First-principles data

Task: estimate the vdW-DF-cx result for Ag substituting for Ni in Ti2Pt2NiCuAl2 in P-4m2 (1 in 4).
Answer: density of states N(E) averaged over approximately E_F ± 0.4 eV 0.585 states/eV per atom

Q: What does HSE give for InGa5P3As3 in P3m1?
A: The computed maximum bandgap in the neighbourhood of the Fermi energy is 1.089 eV and the computed HOMO-LUMO energy gap ΔE_HL is 1.089 eV.

Q: What does HSE give for Al₂CuLiSe₄ in I-42m?
A: The computed maximum bandgap in the neighbourhood of the Fermi energy is 2.567 eV and the computed HOMO-LUMO energy gap ΔE_HL is 2.567 eV.

Task: estimate the LDA result for a neutral lithium interstitial defect in AgCsF₆Pb in P312 (periodic cell with 27 atoms).
Answer: computed HOMO-LUMO energy gap ΔE_HL 0.000 eV

Q: What does SCAN give for iron substituting for magnesium in calcium titanate-type Al₂MgO₄ (substituted fraction x = 1/6)?
A: The M_tot per cell is 4 μB and the highest spin magnetic moment among all atomic sites is 3.631 μB.

Q: What does r²SCAN give for Bi substituting for Ta (7-fold site) in Ta3B4 in Immm (1 in 15)?
A: The density of states N(E) averaged over approximately E_F ± 0.4 eV is 0.269 states/eV per atom.

Q: What does mBEEF give for a neutral tin vacancy in Ga₂MgO₆Sn in P-3m1 (vs. pure elements, 40 atoms/cell) (remark: doubtful: it includes the strain energy of another functional's geometry)?
A: The E_f is 9.85 eV.

Task: estimate the GGA-PBEsol result for the (11-20) surface plane of CuHfZn in P-6m2 (film thickness 10.7 Å).
Answer: density of states N(E) averaged over approximately E_F ± 0.2 eV 0.801 states/eV per atom

Task: estimate the MACE-MPA-0 (machine-learned potential) result for a neutral niobium vacancy (next to 1 Ir, 12 Mn and 3 Nb) in IrMn₈Nb₃ in P3m1 (vs. pure elements, 36 atoms/cell).
Answer: E_f 3.59 eV

Q: What does PBEsol+DMFT give for a neutral platinum vacancy in FePdPtV in I-4m2 (periodic cell with 32 atoms)?
A: The largest paramagnetic-state d-shell local moment at long times is 2.426 μB and the max. d-shell μ_inst is 2.696 μB.

Task: estimate the GGA-PBEsol result for the (1 1 0) surface plane of Al₂Au₈Y in C2/m (film thickness 4.0 Å).
Answer: density of states N(E) averaged over approximately E_F ± 0.2 eV 0.418 states/eV per atom

Q: What does HSE give for arsenic substituting for sulfur in a sheet of Re₂SSeTe₂ (substituted fraction x = 1/6) (remark: doubtful: the cell isn't fully relaxed)?
A: The substitutional energy is 1.46 eV.

Q: What does r²SCAN give for a neutral barium vacancy in BaGa₄Pd₃ in P4/mmm (periodic cell with 32 atoms)?
A: The average nearest-neighbor outward relaxation at the defect site is -0.034 angstrom and the largest host-atom relaxation distance is 0.059 angstrom.

Task: estimate the GGA-PBEsol result for aluminum substituting for indium in TiAl3-type InPd₃ in I4/mmm (substituted fraction x = 1/8).
Answer: density of states N(E) averaged over approximately E_F ± 0.4 eV 0.583 states/eV per atom

Task: estimate the GGA-PBEsol result for an atomically thin sheet of ordered GeS₁.₅Te₀.₅.
Answer: density of states N(E) averaged over approximately E_F ± 0.4 eV 0.244 states/eV per atom

Task: estimate the r2SCAN+D3(BJ)-ATM result for sulfur substituting for oxygen (next to 2 Al and 1 Ru) in AlO₄Ru in P2₁/c (substituted fraction x = 1/24) (remark: doubtful: the cells may be in different spin or electronic states, so their differences needn't come from the stated change).
Answer: density of states N(E) averaged over approximately E_F ± 0.4 eV 0.238 states/eV per atom, spin polarization P close to the Fermi level -13.15 %, M_tot per cell 11.98 μB and highest spin magnetic moment among all atomic sites 1.647 μB

Task: estimate the r²SCAN result for the (1 1 0) surface plane of Ag₅BiMg₄ in P4/mmm (film thickness 9.5 Å).
Answer: density of states N(E) averaged over approximately E_F ± 0.2 eV 0.316 states/eV per atom

Q: What does GGA-PBEsol give for a neutral lanthanum vacancy in Al₂La₆O in Fm-3m (vs. pure elements, 36 atoms/cell) (remark: doubtful)?
A: The E_f is 1.27 eV.

Q: What does r2SCAN+D3(BJ) give for S₂Se₂SnZr in Cm?
A: The lattice parameter along the a axis is 13.61 angstrom, the unit-cell parameter b is 3.728 angstrom, the c-axis length is 6.533 angstrom, the calculated density is 4.837 g/cc, the average nearest-neighbor distance is 2.600 angstrom and the cell angle beta (conventional cell) is 116.5 °.

Task: estimate the GGA-PBEsol result for the (1 1 0) surface plane of L21 Co₂GaV (film thickness 6.0 Å).
Answer: workfunction 4.77 eV

Task: estimate the r²SCAN result for a neutral P interstitial in In3Al5PAs7 in Cm (48-atom cell).
Answer: largest host-atom relaxation distance 0.872 angstrom

Task: estimate the r²SCAN result for sulfur substituting for nitrogen in Ga₂In₂NSb₃ in C2 (substituted fraction x = 1/4).
Answer: substitutional energy -1.15 eV

Q: What does GGA-PBEsol give for a (10-11) thin film of Co₂Ni₂Pt (~9 Å thick, indexed on the ordered crystal's axes, outermost Co replaced by Mn)?
A: The density of states N(E) averaged over approximately E_F ± 0.2 eV is 1.242 states/eV per atom, the spin polarization P close to the Fermi level is -64.73 % and the highest spin magnetic moment among all atomic sites is 3.718 μB.

Q: What does HSE give for phosphorus substituting for vanadium in palmierite-type O₈Sr₃V₂ (substituted fraction x = 1/8)?
A: The lattice parameter along the a axis is 5.606 angstrom, the c-axis length is 20.00 angstrom, the average distance from the dopant site to its 4 nearest neighbors is 1.545 angstrom and the relative change in volume per atom is -1.139 %.

Task: estimate the GGA-PBEsol result for ordered Sr₀.₅Ca₁.₅Ge in Pmc2₁.
Answer: volume 28.4 Å^3/atom

Q: What does GGA-PBEsol give for TaP in I41md?
A: The formation energy is -1.03 eV atom⁻¹.

Q: What does BLYP give for the (11-20) surface plane of AsClCu₂ in P3m1 (film thickness 8.3 Å) (remark: doubtful: it includes the strain energy of another functional's geometry)?
A: The surface energy is -0.11 J m-2.

Task: estimate the GGA-PBEsol result for the (0 0 1) surface plane of Fe₄Ga₄Y₃ in I-43m (film thickness 3.6 Å).
Answer: surface energy 1.67 J m-2

Q: What does HSE give for a neutral tellurium vacancy (next to 1 Ga and 2 In) in Ga₃InSe₄Te₂ in Cm (vs. pure elements, 30 atoms/cell) (remark: doubtful: it includes the strain energy of another functional's geometry)?
A: The E_f is 1.65 eV.

Task: estimate the GGA-PBEsol result for a neutral vanadium vacancy (next to 2 Ni and 6 V) in NiV₇ in Im-3m (periodic cell with 32 atoms).
Answer: density of states N(E) averaged over approximately E_F ± 0.4 eV 1.366 states/eV per atom

Q: What does GGA-PBEsol give for Hf₃In₃Rh₂ in P-62m?
A: The density of states N(E) averaged over approximately E_F ± 0.4 eV is 0.482 states/eV per atom.

Q: What does optPBE-vdW give for a (110) thin film of BaCaZn (thickness ≈ 11 Å)?
A: The density of states N(E) averaged over approximately E_F ± 0.2 eV is 1.130 states/eV per atom.